First-principles data

Compound & Space group & Case & Method & Wavenumber of the lowest-lying optical phonon at the Brillouin zone centre (negative if imaginary) [cm-1] \\
\hline
BeCdSi$_{2}$As$_{4}$ & I$\bar{4}$, tetragonal & -1.5% axial strain in the [001] direction & PBEsol & 69.81 \\